Calculated properties

Task: estimate the r2SCAN result for tetragonal NbAuZn2 in P4/mmm, #123.
Answer: reflectance at a wavelength of 450 nm 51 %, reflectance at a wavelength of 550 nm 49 %, reflectance at a wavelength of 633 nm 56 % and reflectance at a wavelength of 650 nm 58 %

Task: estimate the r2SCAN result for CaRh2Ga2 in I4/mmm.
Answer: reflectance at a wavelength of 450 nm 51 %, reflectance at a wavelength of 550 nm 54 %, reflectance at a wavelength of 633 nm 57 % and reflectance at a wavelength of 650 nm 59 %